Calculated properties

Crystal & System & Functional & Remark & net growth per cycle (GPC) of Rh at 100 °C [atoms/nm²] & net growth per cycle (GPC) of Rh at 200 °C [atoms/nm²] & net growth per cycle (GPC) of Rh at 300 °C [atoms/nm²] & net growth per cycle (GPC) of Rh at 400 °C [atoms/nm²] \\
\hline
Rh growth on Rh(100) by thermal ALD with alternating pulses of Rh(C$_2$H$_4$)$_2$(acac) and O$_3$ & doses: 10 Pa for 2 s then 100 Pa for 10 s, with 5 s purges, acac: acetylacetonate & a mean-field microkinetic model on r2SCAN+rVV10//rev-vdW-DF2 (worse than guessing on published processes) & this model missed its lab check; the model has no sink for the precursor's carbon, so any that stays limits growth; saturation is unsure, as dense layers rebuild the surface; self-limited growth & 1.4 & 1.7 & 1.5 & 1.4 \\